Computed values

Task: estimate the r²SCAN result for LaSmTa2O8 (space group #5).
Answer: bulk modulus 146 GPa

Q: What does AMSET without the carriers' screening of phonons (r2SCAN's bands fitted to HSE06's, with spin-orbit coupling) give for ordered Hg0.5Zn0.5Se (space group #122)?
A: The mobility of electrons at 900 K by AMSET is 135 cm²/(V s), the peak power factor with electrons at 900 K by AMSET is 3.9 μW/(cm K²), the Seebeck coefficient with 10¹⁹ electrons per cm³ at 900 K by AMSET is -151 μV/K, the peak figure of merit with electrons at 900 K for an assumed lattice is 0.28, the mobility of electrons at 900 K by AMSET along the second-best axis is 134 cm²/(V s) and the rate at which polar phonons scatter electrons in the pure crystal at 900 K is 117.9 per ps.

Task: estimate the r2SCAN+rVV10 result for PbYBiZrO6 (space group #1).
Answer: net moment 0.00 μB per atom

Task: estimate the r²SCAN result for CaNb2CN2 (space group #164).
Answer: energy above competing phases -18 meV/atom and states at Fermi level 0.18 per eV per atom

Q: What does r2SCAN+rVV10 give for ordered Ge0.8Si0.2Te (space group #160)?
A: The bulk modulus is 39 GPa.

Q: What does r²SCAN give for HgVO3 (space group #2)?
A: The volume is 14.8 Å³ per atom.

Q: What does HSE06+D3 give for In2GeSiSe2 (space group #160)?
A: The volume is 25.7 Å³ per atom.

Task: estimate the r²SCAN result for NaCa3Bi2N4 (space group Pmmm).
Answer: bulk modulus 35 GPa

Q: What does HSE06+D3 give for Ca2TeI2 (space group Immm)?
A: The energy of formation is -1.73 eV per atom.

Q: What does r²SCAN give for KBaNb2O5F (space group P4/mmm)?
A: The spin polarisation of the current, negative for the minority spin is 0.00 %, the lowest plasma frequency of any direction is 0.89 eV, the highest plasma frequency of any direction is 4.76 eV, the resistivity times mean free path is 20.8 10⁻¹⁶ Ω m², the resistivity times mean free path, along the best axis is 14.1 10⁻¹⁶ Ω m² and the resistivity times mean free path, along the worst axis is 386.6 10⁻¹⁶ Ω m².

Q: What does AMSET without the carriers' screening of phonons (r2SCAN's bands fitted to HSE06's, with spin-orbit coupling) give for Mg3CdSb4 (space group P21) (temperature: 300, bands: hse06, carriers: electrons, doping: 19)?
A: The mobility of electrons at 300 K by AMSET is 229 cm²/(V s), the mobility of electrons at 300 K by AMSET along the second-best axis is 244 cm²/(V s), the share of polar phonons in the pure crystal's scattering of electrons at 300 K is 98 %, the rate at which polar phonons scatter electrons in the pure crystal at 300 K is 26.4 per ps, the mobility with 10¹⁹ electrons per cm³ at 300 K by AMSET is 173 cm²/(V s) and the conductivity with 10¹⁹ electrons per cm³ at 300 K by AMSET is 276 S/cm.

Q: What does G₀W₀@r2SCAN (with r2SCAN's spin-orbit coupling added) give for Na4CdP2 (space group #166)?
A: The calculated least direct gap by G0W0 with spin-orbit coupling is 2.10 eV and the calculated excess of the least direct gap over the band gap by G0W0 with spin-orbit coupling is 0.16 eV.

Task: estimate the r²SCAN result for Mg3Ti5N8 (space group #166).
Answer: density 4.58 g/cm³, energy above competing phases -5 meV/atom, cohesive energy 5.85 eV/atom and states at Fermi level 0.19 per eV per atom

Task: estimate the r²SCAN result for Sb3AsS6 (space group Pmc21).
Answer: electronic permittivity by r2SCAN 11.48

Task: estimate the r2SCAN+rVV10 result for Cs2(NO3)Br (space group #62).
Answer: shear modulus 7 GPa and Young's modulus 17 GPa

Measurements on PbNb2O6 (phase not stated) find a density of 6.6 g/cm³ (298 K).
Task: estimate the r²SCAN result for PbNb2O6 (space group #160).
Answer: density 6.38 g/cm³, energy above competing phases 65 meV/atom and cohesive energy 6.16 eV/atom